Computed values

revTPSS gives CaAl2Ge2 in #164 a calculated band gap Eg of 0.0 eV.

GGA-PBEsol gives Y2PbSnO6 in #155 a calculated band gap Eg of 1.1 eV.

MS2 predicts that a sheet of GeBi2Te4 has a calculated band gap Eg of 1.0 eV.

GW (G0W0@LDA) predicts that ordered AlP0.5As0.5 in #156 has a calculated band gap Eg of 2.2 eV.

r²SCAN predicts that RuCoNi in #156 has a calculated band gap Eg of 0.0 eV.

HSE gives CaSc2Ge2 in #99 (constrained to the CaSc2Si2 lattice) a calculated band gap Eg of 0.7 eV.

r2SCAN+rVV10 gives SnCd3Se2Te2 in #6 a calculated band gap Eg of 0.0 eV.

GGA-PBE gives Ag2InScO4 in P-3m1 a calculated band gap Eg of 0.9 eV.

SCAN predicts that ordered SnS0.25Se0.5Te0.25 in #47 (+2.25% shear, axes [001] and [010]) has a calculated band gap Eg of 0.0 eV.

PBE0@PBE gives Li2YBiS4 in C2/m a calculated band gap Eg of 3.3 eV.

GGA-PBEsol predicts that ordered W0.5Mo0.5O3 in #129 (under an applied pressure of 10 GPa) has a calculated band gap Eg of 0.2 eV.

PBE+SOC gives ZrSnO4 in #65 a calculated band gap Eg of 2.1 eV.